Calculated properties

Q: What does rev-vdW-DF2 give for H2 adsorbed on Al-terminated γ-TiAl(110) precovered with 4.4 N(CH3)2 per nm² (1.37 nm² cell)?
A: The H-H bond length within the adsorbate is 0.75 Å.

Task: estimate the rev-vdW-DF2 result for H$_{2}$ on Si-terminated TaSi$_{2}$(10$\bar{1}$2) with 5.2 Cl atoms per nm² preadsorbed (1.53 nm² cell).
Answer: H-H bond length within the adsorbate 0.75 Å